Simulation summary

Formula; System; Method; Remark; Result
silicon (100)-(2×1) whose dimers each hold one OH and one hydrogen, with all OH on the same side of the row; etch step (*Si)2(*SiH)Si(OH) + H2O(g) → (*Si)(*SiH)Si(OH)2 + *SiH (H2O breaking the Si-Si back bond), 1.18 nm² cell; r²SCAN+rVV10; -; "length of the new Si-O bond in the product 1.64 Å; length of the new Si-H bond in the product 1.49 Å"
methylated a-SiO2 slab modeling SiOCH, bearing 2.8 Si-CH3 groups and 1.4 OH groups per nm²; reaction O-H* + SiCl4 → O-SiCl3* + HCl, 1.45 nm² cell; r²SCAN+rVV10; "one patch of a glass that a learned potential made; the slab may have a lower form"; length of the new Si-O bond in the product 1.60 Å